Calculated properties

We ran r2SCAN on RbFeF3 (I4/mcm) and found that its formation energy is -2.68 eV per atom. We ran r2SCAN on La4Co4O11 (Pm) and found that its formation energy is -2.51 eV per atom. We ran PBEsol on TcMnIr2 (Pmma) and found that its formation energy is -0.27 eV per atom. We ran r2SCAN on NaNb(BO3)2 (R-3) and found that its formation energy is -2.65 eV per atom. We ran HSE06 on BaSr2MgSi2O8 (P-3m1) and found that its formation energy is -3.09 eV per atom. We ran PBE on Sc3Hf (P-6m2) and found that its formation energy is 0.00 eV per atom. When Rb3BiF6 (P-31c) is calculated with r2SCAN, the formation energy is -2.75 eV per atom. We ran r2SCAN+U+rVV10 on MnTeBr6 (R3) and found that its formation energy is -0.71 eV per atom. We ran r2SCANh on Li3CuO2 (P42/mcm) and found that its formation energy is -1.63 eV per atom. We ran r2SCAN+rVV10 on Br2·H2O (C2/c) and found that its formation energy is -0.58 eV per atom. We ran r2SCAN+U on Tl7Mn2F11 (Pmm2) and found that its formation energy is -2.22 eV per atom. When LiMgPtSn (F-43m) is calculated with r2SCAN, the formation energy is -0.71 eV per atom.